Computed values

r2SCAN+rVV10 gives TaPo2Cl6 (space group P-1, triclinic) an average partial charge on tantalum by Bader partitioning of 2.60 e, an average partial charge on polonium by Bader partitioning of 0.43 e and an average partial charge on chlorine by Bader partitioning of -0.58 e. r2SCAN+rVV10 shifted to the HSE06 gap predicts that Cs4AlSbCl12 (space group P4/mmm, tetragonal) has a calculated absorption onset relative to the band gap of 0.31 eV, a threshold energy for direct absorption of 10 per micrometer of 7.10 eV, a direct contribution to the absorption coefficient at 589 nm of 0.90 per μm and a maximum theoretical PV efficiency for a 0.5-micrometer-thick absorber (direct absorption only) of 15.2 %. r2SCAN gives BaRhAg2In4 (space group R-3m, rhombohedral) a volume-normalised absorption cross-section of a small spherical particle in water over 400–700 nm of 20 μm²/μm³ and a volume-normalised absorption cross-section of a small spherical particle in water over 700–1350 nm of 5.7 μm²/μm³. r2SCAN gives CoInNbS3 (space group P21/m, monoclinic) a d(log moment)/d(log volume) of 1.03 and a modulus of hydrostatic compression of 28.8 GPa. r2SCAN gives AuAlBi (space group P4/nmm, tetragonal) a Bi quadrupolar coupling constant CQ (absolute value) of 191 MHz and a max. NQR freq. (Bi) of 31.9 MHz. r2SCAN gives Ba2AgAu3Ge4 (space group P-4m2) a plasma frequency of 4.50 eV, an rms electron group velocity at EF of 6.54 ×10⁵ m/s, a product of resistivity and mean free path of 16.7 ×10⁻¹⁶ Ω m², an ωp,min of 3.27 eV, a largest intraband plasma frequency of 5.00 eV and a resistivity–mean free path product along the best axis of 13.2 ×10⁻¹⁶ Ω m². r2SCAN gives Zn2NCl (space group I-42d, tetragonal) an energy above the convex hull of 14 meV per atom, an E_coh of 2.89 eV atom⁻¹ and a ρ of 4.56 g/cc. r2SCAN predicts that VW7 (space group P4/mmm, tetragonal) has a volume-normalised absorption cross-section of a small spherical particle in water over 400–700 nm of 11 μm²/μm³ and a volume-normalised absorption cross-section of a small spherical particle in water over 700–1350 nm of 4.4 μm²/μm³. r2SCAN+rVV10 gives RbPaSe2Cl (space group P21/m, monoclinic) an average partial charge on rubidium by Bader partitioning of 0.84 e, an average partial charge on protactinium by Bader partitioning of 2.18 e, an average partial charge on selenium by Bader partitioning of -1.15 e and an average partial charge on chlorine by Bader partitioning of -0.72 e. r2SCAN gives LaMg3Ni8 (space group R3m) an average partial charge on lanthanum by Bader partitioning of 1.14 e, an average partial charge on magnesium by Bader partitioning of 1.57 e and an average partial charge on nickel by Bader partitioning of -0.73 e. r2SCAN+rVV10 gives CuScTe2 (space group P-421m, tetragonal) a 3d orbital population per Cu atom (occupied states) of 9.8, an occupied Cu 3d band center relative to the valence band maximum of -2.39 eV, a 3d orbital population per Sc atom (occupied states) of 1.8, an occupied Sc 3d band center relative to the valence band maximum of -2.83 eV, a 5s orbital population per Te atom (occupied states) of 1.8 and an occupied Te 5s band center relative to the valence band maximum of -11.57 eV. r2SCAN gives Al4GeS4 (space group Pa-3, cubic) a bulk elastic modulus of 42 GPa.